With RPBE + dilute-defect thermodynamics, we obtain for rhombohedral CaSi2 (R-3m, No. 166) (Si-rich by 0.2 at.%) (remark: the same calculation in r2SCAN missed its lab check on diffusion in compounds) an effective activation energy at 300 °C of diffusion by the Ca vacancy, formation plus migration (in the basal plane) of 1.11 eV, an effective activation energy at 300 °C of diffusion by the Si vacancy, formation plus migration (in the basal plane) of 1.47 eV, an effective activation energy at 300 °C of diffusion by the divacancy, formation plus migration (in the basal plane) of 1.86 eV, an effective activation energy at 300 °C of diffusion by the Ca interstitial, formation plus migration (in the basal plane) of 5.08 eV and an effective activation energy at 300 °C of diffusion by the Si interstitial, formation plus migration (in the basal plane) of 1.75 eV.